rhombohedral K3B6O10Br [R3m]; r2SCAN meta-GGA; u_rms of K along c at 298 K: 0.130 Å; rms displacement of K perpendicular to c at 298 K: 0.119 Å; u_rms of B along c at 298 K: 0.092 Å; rms displacement of B perpendicular to c at 298 K: 0.076 Å; u_rms of O along c at 298 K: 0.116 Å; rms displacement of O perpendicular to c at 298 K: 0.086 Å
spodiosite-type Ca2AsO4Cl; r2SCAN meta-GGA; rms vibrational amplitude of O in the a direction at 298 K: 0.096 Å; rms vibrational amplitude of O in the b direction at 298 K: 0.092 Å; u_rms of O along c at 298 K: 0.101 Å; rms vibrational amplitude of Cl in the a direction at 298 K: 0.123 Å; rms vibrational amplitude of Cl in the b direction at 298 K: 0.137 Å; u_rms of Cl along c at 298 K: 0.101 Å